rhombohedral iridium hexafluoride (IrF₆) (space group R-3)
functional: DFT-HSE06
maximum on-site magnetic moment: 1.29 μ_B
volume magnetization μ0M: 0.00 T
energy gain of the FM state over the most stable alternative spin configuration: -1 meV per magnetic atom

ScPt2Al (space group P63/mmc)
functional: PBEsol, at 300 K with vibrations
vibrationally corrected PBEsol equilibrium volume at 300 K: 16.87 Å³ per atom

Li2MgFeH6 (space group P-3m1)
functional: DFT-r2SCAN
net magnetic moment μ: 0.0 μB per atom

Li2SrC (space group R-3m)
functional: a learned potential, on a structure that the potential relaxed and DFT didn't
MLIP-relaxed volume (no DFT relaxation): 15.44 Å³ per atom
MLIP formation energy (MLIP-relaxed structure, no DFT relaxation): 0.435 eV/atom
ML-potential decomposition energy (negative if stable, structure relaxed by the potential and not by DFT): 515 meV atom⁻¹

trigonal ZrTaCH (space group P-3m1)
functional: DFT-PBE
volume per atom: 12 Å³ per atom

CaCu5-type YNi₅
functional: DFT-PBE
crystal density: 7.75 g/cc
decomposition energy (negative if stable): -32 meV atom⁻¹
cohesive energy Ec: 4.99 eV/atom
Fermi-level density of states: 0.85 per eV per atom
measured: density = 7.76 g/cm³ (CaCu5 type, X-ray density from lattice constants)

LiYF4 (space group I41/a)
functional: DFT-r2SCAN
formation energy from the elements: -4.1 eV/atom

rhombohedral RaTiO₃ (space group R3m)
functional: DFT-r2SCAN
net magnetic moment μ: 0.0 μB per atom

monoclinic SrSO₄·2H₂O (space group C2/c)
functional: an optimally tuned hybrid with spin-orbit coupling
computed energy band gap: 10.2 eV

trigonal Rb₄Pt₃Sb₂ (space group P-3m1)
functional: r²SCAN+rVV10
volume per atom: 31 Å³ per atom

orthorhombic potassium fluoride (KF) (space group Cmmm), spin-paired calculation
functional: r²SCAN+rVV10
crystal density: 2.36 g/cc
cohesive energy Ec: 3.83 eV/atom
measured: KF (Fm-3m): cohesive energy = 3.8 eV per atom (from formation heats); KF (NaCl type, Fm-3m): density = 2.48 g/cm³ (293 K)

hexagonal MgPt₃B (space group P-62m)
functional: DFT-r2SCAN
crystal density: 14.51 g/cc
cohesive energy Ec: 5.58 eV/atom
Fermi-level density of states: 0.21 per eV per atom